Calculated properties

Within rev-vdW-DF2, MoOI3(ads) → MoOI2(ads) + I(ads) on the Mo(321) surface (remark: the barrier may be too low, as DFT didn't follow the whole path) is found to have a breaking Mo-I bond distance at the TS of 3.24 Å, a TS imaginary mode frequency with a frozen slab (absolute value) of 25 cm^-1, a Bader charge on the adsorbate in the transition state (net) of -1.67 e and a ZPE correction to the forward barrier of -0.01 eV.